Simulation summary

Calculations on the etch step (*O)2(*S)SiF + HF(g) + H2O(g) → (*O)(*S)SiF2 + *OH + H2O(g) (HF breaking the Si-O back bond, with H2O as the proton's relay; S in place of one of the site's O neighbours) on hydroxylated α-cristobalite SiO2(101) with 4.9 single silanols per nm² (1.63 nm² surface cell) with HSE06-D3(BJ)//r2SCAN+rVV10 (remark: r2SCAN+rVV10 missed its lab check on barriers) yield an activation barrier (from the adsorbed state) of 1.27 eV, a transition-state energy (relative to the separated reactants) of 0.08 eV and a reverse barrier (from the adsorbed products) of 0.28 eV.
Calculations on the reaction PH3(g) → PH2* + H* (dissociative adsorption) at the two atoms of one dimer (bare Si and bare Si) on clean Si(001)-2x1 with its in-plane lattice constant changed by −3.0% (2.22 nm² surface cell) with HSE06-D3(BJ)//r2SCAN+rVV10 (remark: r2SCAN+rVV10 missed its lab check on barriers) yield an activation barrier (from the adsorbed state) of 0.89 eV, a transition-state energy (relative to the separated reactants) of -0.57 eV and a reverse barrier of 1.80 eV.